First-principles data

1. extra oxygen atom in an interstitial position near the boundary between HfO₂/SiO₂ and the (001) face of Si₀.₅Ge₀.₅ strained to match silicon, 6.7 Å into the Si0.5Ge0.5 from interface 1, the upper (001) face of Si0.5Ge0.5 against SiO2, bonded to 2 Si at charge 0: HISS (remark: one site in one model; shallow levels aren't counted) stable charge state q for E_F anywhere in the Si₀.₅Ge₀.₅ band gap 0.00 e
2. SiO₂ on Si₀.₅Ge₀.₅(001) pseudomorphic to Si, Si dangling bond (backed by two Si and one Ge, a centre of the Pb family) with added Cl near the interface, Si₀.₅Ge₀.₅ side of interface 1, d = 0.9 Å: HISS (remark: one site in one model; shallow levels aren't counted; a lower structure may be missing) stable charge state q for E_F anywhere in the Si₀.₅Ge₀.₅ band gap 0.00 e